Calculated properties

| formula | space group | system | method | remark | result |
|---|---|---|---|---|---|
| Ca₂LuTaN₄ | P2/c, no. 13 | - | HSE06 | - | volume 13.1 Å³/atom |
| AgBr₂ | P4/nmm, no. 129 | - | r2SCAN | - | least plasma energy over polarisations 0.03 eV; ratio of the second-greatest to the greatest of the three principal plasma energies 1; share of sunlight that a flat surface absorbs 42 %; transmittance of daylight through a film 10 nm thick 96 %; plasmonic quality −ε1/ε2 at 633 nm 4.98; reflectance at 633 nm 65 % |
| Cs₂I₄O₁₁ | P1, no. 1 | - | HSE06 | - | theoretical band gap 4.38 eV |
| Mn₈FeGe₇N₁₆ | P4̄, no. 81 | double counting: fixed, bands: r2scan, kelvin: 900 | r²SCAN+DMFT at 900 K with a fixed double counting, paramagnetic, with an assumed rate for phonons | - | paramagnet's resistivity at 900 K by DMFT 4159 μΩ cm; paramagnet's Seebeck coefficient at 900 K by DMFT -4 μV/K |
| Fe₂CoNi (100) surface | P2/m, no. 10 | - | r2SCAN | - | work function 4.81 eV |
| TaMo₂Si₆ (107) surface | I4/mmm, no. 139 | - | r2SCAN | - | work function 4.56 eV |
| ZnAl2SiN4 | I-42m | (111) surface | r2SCAN | may be polar | surface energy 3.20 J/m2 |
| Sr₂Pb | P6₃/mmc, no. 194 | - | r2SCAN | - | formation energy -0.68 eV/atom |